NiAsO3 in P-31m, no. 162 by r²SCAN+U, with HSE06's ε∞ -> total (electronic + ionic) dielectric constant 8.2
MnCr2Se4(20-1) slab in C2/m, no. 12 by HSE06, as a correction to r²SCAN+rVV10 -> HSE06 ionization potential 5.57 eV, HSE06 electron affinity of the most stable surface 4.30 eV
BiInO2 in R-3m, no. 166 by r²SCAN+rVV10 -> calculated Eg 0.00 eV
Ag2ZnIn2S5(501) slab in C222_1, no. 20 by r²SCAN+rVV10 -> specific surface energy 0.60 J/m^2